DFT results

1. Pb6ZrO8 [P21/c]: Meep, on r2SCAN with the gap of HSE06 polarization extinction ratio (PER) of the wire grid at 248 nm 53.5 dB, wire-grid polarizer transmittance at 248 nm 42 %